Computed values

Q: What does HSE06 (partly with r2SCAN force constants) + T-matrix and Boltzmann transport give for a magnesium-for-zinc substitution (Mg_Zn) in GaInZnO4 (R3m, no. 160) (ordered structural model, uncharged defects at 1 × 10²⁶ m⁻³, orientation-averaged) (remark: the same calculation in r2SCAN missed its lab check; the real, disordered material conducts heat much less well; probably a little high, from the phonon mesh)?
A: The lattice thermal conductivity reduction at 300 K is 5.4 % and the 1/κ_defective − 1/κ_pristine at 300 K is 2.2 m K/kW.

Q: What does r2SCAN+rVV10 give for a single Mo adatom on one layer of pseudomorphic Rh on Cu(111) (remark: this method missed its lab check on metal adatoms; the program warned about an electronic state; the slab's magnetism may be an artefact; the added element's arrangement is assumed)?
A: The Ead, free-atom reference (negative for exothermic adsorption) is -4.071 eV.

Q: What does r2SCAN on r2SCAN+rVV10 geometries give for a surface O atom (bonded to Si, and to Hf of the adsorbate; level with the adsorbate-free surface's top heavy atom; one of 2 alike) beside the adsorbed product of the step O-H* + O-Hf(NEtMe)3* → (O)2Hf(NEtMe)2* + HNEtMe (earlier: Hf(NEtMe)4 binds at O-H and loses NEtMe as HNEtMe) on (101) surface of α-cristobalite SiO2 with a single-silanol density of 4.9 nm⁻² (at a coverage of 0.61/nm²) (remark: the product may have lower forms)?
A: The ground-state partial charge on O from Bader analysis is -1.46 e, the q_Bader(O) with the core hole (hole charge included) is -0.83 e and the range of initial-state O 1s core-level shifts among like atoms (max − min) is 0.12 eV.

Task: estimate the B2GP-PLYP-D3(BJ)//ωB97X-D3(BJ) result for F⁺ fragment ion production via e⁻ + GaF2Cl → GaFCl + F⁺ + 2e⁻ in the gas phase (remark: not checked against measurements).
Answer: 0 K thermochemical limit for the reaction 22.53 eV

Q: What does rev-vdW-DF2 give for *AlH(CH3)Cl → *AlH(CH3) + *Cl on the Al/Sc-terminated Al3Sc(111) facet?
A: The length of the breaking Al-Cl bond in the transition state is 2.42 angstrom, the modulus of the imaginary harmonic frequency of the transition structure on a rigid slab is 14 cm-1, the total net Bader charge of the adsorbed species in the TS geometry is -0.68 e and the ΔZPE‡ (forward) is 0.00 eV.

Q: What does LC-ωPBE-D3(BJ)/SMD//B3LYP-D4 give for the aqueous oxidation of the Si-Si bond of SiH2-SiH2 in the ring SiH2(SiH2)3 (a cluster model of amorphous silicon) by HO2⁻ (1 M etchant, +3 explicit H2O, multi-step oxidation) (remark: this method missed its lab check; the change with temperature is unreliable)?
A: The log10 of the Eyring rate constant per bond (s⁻¹) at 80 °C and 1 M etchant is 3.2.

Q: What does rev-vdW-DF2//r2SCAN+rVV10 give for the reaction MoO2Br2 → MoO2Br* + Br* at a full inhibitor layer of acetylacetone (enol) (bound by Hacac → C5H7O2* + ½ H2; 3.4 per nm²) on clean TiN(100) (supercell area of 1.78 nm²) (remark: not checked against measurements)?
A: The final-state energy with products adsorbed, relative to reactants at infinite separation is -0.34 eV.

Task: estimate the HSE06 result for the fluorine–arsenic complex (F_i–As_Si) in diamond cubic Si (charge +1, spin 1/2, about Cs symmetry, nucleus: Si with 4 Si at 2.34 to 2.36 Å, 5.51 Å from the atom with the most spin, mean of 2 alike) (remark: this charge is never the stable one; probably depends on the cell's size; the isotropic part lacks core polarization).
Answer: ²⁹Si principal hyperfine coupling constant (smallest in magnitude) -24.2 MHz, intermediate-magnitude principal value of the ²⁹Si hyperfine tensor -24.5 MHz and ²⁹Si principal hyperfine coupling constant of largest magnitude -27.9 MHz

Task: estimate the B3LYP-D4/C-PCM result for the second intermediate in the aqueous cleavage of the Si-O bond of Si(OSiH3)(OH)F-OSiH3 (a cluster model of SiO2) by HF with H3O⁺ (3 further explicit waters, etchant at 1 mol/L, its parts already together, associative path; at this point: adduct).
Answer: internuclear distance of the scissile Si–O bond to the leaving group 1.863 angstrom

Task: estimate the r2SCAN+rVV10 result for the reaction [C4H9S]* + Mo(PhEt)2 → [C4H9S]Mo(PhEt)* + PhEt (Mo(PhEt)2 = bis(ethylbenzene)molybdenum) at a full inhibitor layer of butanethiol (bound by BuSH → C4H9S* + ½ H2; 5.9 per nm²) on Mo (110), bare (supercell area of 1.54 nm²) (remark: not checked against measurements; a structure isn't fully relaxed; from a constrained structure, not a true saddle; its electronic state is in doubt).
Answer: transition-state energy relative to the separated reactants 7.73 eV

Task: estimate the rev-vdW-DF2 result for the reaction Ru(CH2CHCHCH2)(PhEt)* → Ru(CH2CHCHCH)(PhEt)* + H* on Ru(10-11) (PhEt: ethylbenzene) (remark: this method missed its lab check; the barrier may be far too high, as the path may not begin at the reactant's lowest pose).
Answer: activation energy (Ea) relative to the adsorbed reactant state 0.87 eV and transition-state level on the energy profile, with the gas-phase reactant as zero -4.17 eV

Q: What does binary-encounter-Bethe (BEB) theory on Hartree-Fock orbitals with an ωB97M-V threshold give for gaseous YCl3(AsH3) (name: (arsine)trichloroyttrium) (remark: not checked against measurements; its ionization threshold is unsure; Hartree-Fock's electronic state may differ from DFT's)?
A: The total cross section for ionization by electron impact at 12 eV is 0.235 Å², the total cross section for ionization by electron impact at 15 eV is 2.72 Å², the total cross section for ionization by electron impact at 20 eV is 7.48 Å², the total cross section for ionization by electron impact at 30 eV is 13.2 Å², the total cross section for ionization by electron impact at 50 eV is 17.4 Å² and the total cross section for ionization by electron impact at 70 eV is 18.0 Å².